Computed values

Task: estimate the optB88-vdW//r2SCAN+rVV10 result for the reaction Ru(EtCp)2 → Ru(EtCp)* + EtCp* (Ru(EtCp)2 = bis(ethylcyclopentadienyl)ruthenium) at a full inhibitor layer of aniline (bound by aniline → C6H6N* + ½ H2; 2.6 per nm²) on bare molybdenum(110) (1.54 nm² cell) (remark: not checked against measurements; from a constrained structure, not a true saddle; its electronic state is in doubt).
Answer: transition-state energy relative to the separated reactants 5.76 eV, activation barrier relative to the adsorbed state 6.65 eV and ΔETS, inhibited minus uninhibited surface, each at its best site 7.93 eV

Q: What does r2SCAN with semicore states give for a Zn atom (bonded to 4 O at 1.92 to 1.99 Å) (the higher in coupling of 2 such) in amorphous InGaZnO4 of low density (5.53 g/cm³) (defect-free, quenched sample 6) (remark: such values missed their lab check; a learned potential made the glass)?
A: The ⁶⁷Zn NMR quadrupolar coupling parameter C_Q is -8.8 MHz.

Task: estimate the optB88-vdW//rev-vdW-DF2 result for the reaction CH2CHCCH* + O* → CHCHCCH* + OH* on Ru(10-15) (remark: not checked against measurements).
Answer: reaction energy with each species adsorbed separately 0.27 eV

Q: What does HSE06 hybrid DFT give for Si-site Bi in α-quartz SiO2 [P3221] (remark: spin-orbit coupling matters here, and is left out; the host's gap may be too narrow; this method missed its lab check)?
A: The donor level (+/0) above Ev is 2.23 eV, the donor level (+/0) below Ec is 5.59 eV, the acceptor level (0/-) above Ev is 3.21 eV and the acceptor level (0/-) below Ec is 4.62 eV.

Q: What does optB88-vdW//rev-vdW-DF2 give for surface decomposition of SiHI* to SiH* + I* on the Si termination of TaSi2(10-12) (remark: not checked against measurements; the surface itself rearranges)?
A: The reaction energy with each species adsorbed separately is -0.62 eV.

Task: estimate the DD-r2SCAN result for Ga-site Cu in β-Ga2O3 (on the Ga site with 6 O neighbours at a mean 2.00 Å, net spin 3 μB at charge +1 and 2 μB at charge 0) (remark: the carrier changes its orbital on the way; from an extrapolated curve; such barriers missed their lab check, and real ones can be far lower).
Answer: classical e⁻ capture barrier (CCD curve crossing, q_initial = +1) 1.86 eV

Q: What does HISS give for amorphous indium zinc oxide (1:3 In:Zn) with one O replaced by F (mean over sites) (remark: a learned potential made the glass; not checked against measurements; some sites trap no further electrons; some of its traps are shallow in r2SCAN, and may ionise in a larger cell)?
A: The transition level (+/-) below Ec is -0.97 eV.

Task: estimate the HSE06-D3(BJ)//r2SCAN+rVV10 result for the etch step (*Si)3SiH + I(g) → (*Si)3Si• + HI(g) (I• taking H) on H-terminated Si(111) (one H per surface Si atom) (1.15 nm² cell) (remark: not checked against measurements; without the halogen atom's spin-orbit coupling).
Answer: pre-reaction adsorption energy (negative = favorable) -0.54 eV and E_rxn (non-interacting products minus non-interacting reactants) 0.04 eV

Q: What does rev-vdW-DF2//r2SCAN+rVV10 give for (dimethylamino)trimethylsilane adsorbed on hydroxylated monoclinic HfO2(-111) surface with 2.3 terminal and 2.3 bridging OH groups per nm² (1.31 nm² cell) (remark: not checked against measurements)?
A: The molecular ΔE_ads (negative for binding) is -0.98 eV.

Q: What does HSE06//r2SCAN+rVV10 give for a single In adatom on a MoS2 monolayer (remark: the same calculation in r2SCAN+rVV10 missed its lab check on barriers)?
A: The lowest hopping diffusion barrier is 0.129 eV.

Task: estimate the r2SCAN-D4//ωB97X-D3(BJ) result for the protolysis reaction TiBr4(g) + (CH3)2NNH2(g) → Ti(CH3N(CH3)NH)Br3(g) + HBr(g) (remark: the same calculation in ωB97M-V missed its lab check on activation energies; the saddle lies below the separated products).
Answer: enthalpy of the singlet transition state relative to the separated reactants at 298 K -4.1 kJ/mol

Task: estimate the HSE06 hybrid DFT result for wurtzite Ga0.75Sc0.25N with Y on 16.7% of the cation sites (stress-free, one quasi-random Ga28Sc12Y8N48 cell, single domain) (remark: the same calculation in r2SCAN+rVV10 missed its lab check).
Answer: piezoelectric coefficient d33 22.7 pm/V, piezoelectric coefficient d31 -8.6 pm/V, piezoelectric coefficient d15 -3.4 pm/V and d33,f with in-plane substrate clamping, along c 11.84 pm/V

Q: What does HSE06-D3//r2SCAN+rVV10 give for acetic acid adsorbed on hydroxylated bixbyite Y2O3(111), with 3.1 bridging OH per nm² (coverage 0.52 per nm², intact) (remark: not checked against measurements; at best metastable, as a reacted form is lower in r2SCAN+rVV10)?
A: The binding energy to the surface (negative if bound) is -1.52 eV.

Task: estimate the r2SCAN+rVV10 result for the reaction H(surface) + 1/2 F2(g) → F(surface) + 1/2 H2(g) on Si0.5Ge0.5(100)-(2×1), with one H on each dimer atom, after replacing 0.8 H per nm² by F (1.23 nm² cell) (remark: this method missed its lab check on metals; one random arrangement of the alloy).
Answer: coverage-averaged reaction energy, 0 → this coverage -3.84 eV